Simulation summary

- amorphous HfO₂ with 6.7 OH per 100 Å² of surface, reaction O-H* + Hf(OtBu)4 → O-Hf(OtBu)3* + tBuOH (Hf(OtBu)4 = tetrakis(tert-butoxo)hafnium), 2.39 nm² of surface per supercell: optB88-vdW//r2SCAN+rVV10 (remark: not checked against measurements; includes a surface proton's move; one patch of a glass that a learned potential made) reaction energy from the separated reactants to the adsorbed products -2.23 eV, reaction energy to the fully separated products, referenced to the separated reactants -1.36 eV, desorption energy of the gaseous by-product 0.87 eV
- RuSi(110) (CsCl type, Ru/Si-terminated): cyclo[CH₂CH₂CH₂CH₂CH]* → cyclo[CH₂CH₂CH₂CHCH]* + H*: RPBE//rev-vdW-DF2 (remark: not checked against measurements) reaction energy with each species adsorbed separately 0.09 eV
- hydrogen transfer from adsorbed BHN(C(CH₃)(NCH₃))(CH₃) to the Cu(111) surface leaving adsorbed BN(C(CH₃)(NCH₃))(CH₃): RPBE//rev-vdW-DF2 (remark: not checked against measurements) reaction energy with each species adsorbed separately -0.08 eV
- the reaction CHCC* → CH* + C2* on Al-terminated Al3Ti(110): optB88-vdW//rev-vdW-DF2 (remark: not checked against measurements) reaction energy with each species adsorbed separately 0.69 eV
- splitting of SiH₂CH₃* into co-products CH₃* and SiH₂* on the (110) face of molybdenum: rev-vdW-DF2 (remark: not checked against measurements) reaction energy with each species adsorbed separately -0.05 eV
- bare silicon (001) wafer surface, 2×1 reconstructed, reaction AsH3(g) → AsH2* + H* (dissociative adsorption; AsH2 goes to the Si atom and H to the Ge atom) at neighbouring atoms of two dimers in one row (bare Si and bare Ge), slab model with a 2.36 nm² lateral cell: HSE06-D3(BJ)//r2SCAN+rVV10 (remark: not checked against measurements; a state with two lone dangling bonds may have a lower, spin-polarized form) energy change on going from the separated reactants to the product -1.99 eV
- splitting of adsorbed C2 into 2 adsorbed carbon atoms on the (101̄1) surface of ruthenium: optB88-vdW//rev-vdW-DF2 (remark: not checked against measurements) reaction energy with each species adsorbed separately -1.46 eV
- W(CO)₅* → W(CO)₄* + CO* on Si-terminated tetragonal WSi₂(112): optB88-vdW//rev-vdW-DF2 (remark: this method puts whole depositions too far uphill) reaction energy with each species adsorbed separately -0.27 eV
- organosilica glass (SiCOH) with Si:CH3 = 3:2 (model composition Si₂₇C₁₈O₄₅H₅₄), reaction Si-CH3 + H2O → Si-OH + CH4 of one molecule with one Si-CH3 bond, scission of one 1.83 Å bond chosen for its low-lying transition state, with 3 O and 1 C around the attacked silicon and 3 H and 1 Si around the leaving carbon, whose other bonds lie 111°, 111° and 111° from it: r2SCAN on r2SCAN+rVV10 geometries (remark: the same calculation in r2SCAN+rVV10 missed its lab check on reaction energies; the glass is a bond-switching model) net reaction energy (zero at infinitely separated molecule and glass, byproduct evolved as free gas, exothermic negative) -1.23 eV
- dissociation step CH₂OH(a) → CH₂(a) + OH(a) on the Si-terminated (101̄1) slab of hexagonal MoSi₂: RPBE//rev-vdW-DF2 (remark: not checked against measurements; the surface itself rearranges) reaction energy with each species adsorbed separately -1.59 eV
- Si(100) 2×1 with both atoms of every dimer bearing one Br, etch step (*Si)SiBr3 + *Si-Br → *Si-*Si + SiBr4(g), where the two that stay were already bonded before the step (SiBr4 leaving, with a neighbour's Br; once the site has reacted with 2 HBr), periodic surface cell, 1.18 nm² in area: RPBE//r2SCAN+rVV10 (remark: not checked against measurements; includes the strain of a crowded layer) reaction energy to the separated products, at the best site found -2.06 eV, reaction energy with the products still adsorbed -1.45 eV
- bond-breaking step that turns adsorbed CH₃N into adsorbed CH₃ plus nitrogen adatom on Al/Rh-terminated RhAl(110): rev-vdW-DF2 (remark: not checked against measurements) reaction energy with each species adsorbed separately 0.75 eV
- amorphous SiO₂ with 4.1 OH per 100 Å² of surface, reaction [C2H3O2]* + Ti(NMe2)4 → NMe2* + [C2H3O2]Ti(NMe2)3 (Ti(NMe2)4 = tetrakis(dimethylamido)titanium) at a full inhibitor layer of acetic acid (bound by AcOH + OH* → C2H3O2* + H2O; 3.4 per nm²), less one molecule per cell,, 1.45 nm² of surface per supercell: r2SCAN+rVV10 (remark: not checked against measurements; one patch of a glass that a learned potential made; the separated products may be too high; the slab has a lower form) reaction energy to the fully separated products, referenced to the separated reactants -0.43 eV
- the reaction AlH(acac)* → Al(acac)* + H* on Ni(111), acac: acetylacetonate: rev-vdW-DF2 (remark: this method puts whole depositions too far uphill) reaction energy with each species adsorbed separately -0.19 eV
- reaction RhCp(CO)2* → Rh(cyclo[CCHCHCHCH])(CO)2* + H* on Rh(111): optB88-vdW//rev-vdW-DF2 (remark: this method puts whole depositions too far uphill; a ligand is bound by another atom than usual) reaction energy with each species adsorbed separately -0.66 eV
- amorphous Si₂N₂O (1.7 NH₂/nm², 3.4 OH/nm², 3.4 NH/nm²), reaction OH* + aniline → NHPh* + H2O, 1.18 nm² of surface per supercell: optB88-vdW//r2SCAN+rVV10 (remark: not checked against measurements; its edge-sharing tetrahedra may be unusually reactive; one patch of a glass that a learned potential made; the slab has a lower form) reaction energy from the separated reactants to the adsorbed products -0.46 eV, reaction energy to the fully separated products, referenced to the separated reactants 0.03 eV, desorption energy of the gaseous by-product 0.49 eV
- the reaction HF* → F* + H* on Si-terminated IrSi(011) (axes b < a < c): r2SCAN+rVV10//rev-vdW-DF2 (remark: not checked against measurements) reaction energy with each species adsorbed separately -1.96 eV
- *W(C₂H₄) → *W + *C₂H₄ on W(110): r2SCAN+rVV10//rev-vdW-DF2 (remark: this method puts whole depositions too far uphill) reaction energy with each species adsorbed separately -0.18 eV
- the reaction CH3C(O)CHCCH2* → CH3CCHCCH2* + O* on Al/Sc-terminated Al3Sc(111): RPBE//rev-vdW-DF2 (remark: not checked against measurements) reaction energy with each species adsorbed separately -1.24 eV
- bond-breaking step that turns adsorbed CH₃CH into adsorbed CH₃C plus hydrogen adatom on Ni/Si-terminated NiSi(111): rev-vdW-DF2 (remark: not checked against measurements) reaction energy with each species adsorbed separately 0.04 eV
- a-TiO₂, reaction Ti-O + H2 → Ti-H + H-O of one molecule with one Ti-O bond, one site picked for a low-lying product, d(Ti–O) = 1.82 Å, ∠Ti–O–Ti = 146°, attacked Ti bound to 5 O, leaving O to 2 Ti: r2SCAN on r2SCAN+rVV10 geometries (remark: the same calculation in r2SCAN+rVV10 missed its lab check on reaction energies; a learned potential made the glass; other bonds change too; the search is unsure in glasses with a metal; reducing the cations instead may be far more favourable; the attacked bond doesn't fully break) E(product) − E(empty glass) − E(free molecule) 0.60 eV
- Si₂₂C₂₂O₃₃H₆₆ model of organosilicate glass (SiCOH) with a methyl-to-silicon ratio of 1, reaction Si-O + NH3 → Si-NH2 + H-O of one molecule with one Si-O bond, single typical site: bond length 1.63 Å, Si under attack with 3 O and 1 C neighbors, departing O with 2 Si neighbors and a bond angle of 133°: r2SCAN+rVV10 (remark: this method missed its lab check on reaction energies; the glass is a bond-switching model) E(product) − E(empty glass) − E(free molecule) 0.57 eV
- the reaction AlI2* + CuCl* → AlClI2* + Cu* on Al-terminated θ-CuAl2(001): optB88-vdW//rev-vdW-DF2 (remark: this method puts whole depositions too far uphill; the surface itself rearranges) reaction energy with each species adsorbed separately 0.00 eV
- bond scission of adsorbed SiHF₃ that gives SiHF₂* and F* on iridium (111): RPBE//rev-vdW-DF2 (remark: not checked against measurements) reaction energy with each species adsorbed separately 0.90 eV